First-principles data

At the transition-state theory on rev-vdW-DF2//r2SCAN+rVV10 level, the reaction O-H* + GaMe3 → O-GaMe2* + CH4 (GaMe3 = trimethylgallium) at a full inhibitor layer of (dimethylamino)trimethylsilane (bound by SiMe3(NMe2) + H* → SiC3H9* + C2H7N; 2.5 per nm²) on amorphous HfO2 with 6.7 OH per nm² (1.19 nm² cell, gas at 10 Pa) (remark: not checked against measurements; one patch of a glass that a learned potential made; with estimated vibrations) shows a log10 of the net turnover frequency in s⁻¹ at 150 °C, neglecting competing reactions of -4.6, a log10 of the net turnover frequency in s⁻¹ at 250 °C, neglecting competing reactions of -4.4 and a log10 of the net turnover frequency in s⁻¹ at 350 °C, neglecting competing reactions of -4.2.